First-principles data

C diffusion along the Σ7 (0001) twist grain boundary in hcp Ru by r²SCAN (remark: this method missed its lab check) => diffusion barrier of interstitial C along [3-1-20] 1.89 eV, diffusion barrier of interstitial C along [-15-40] 1.89 eV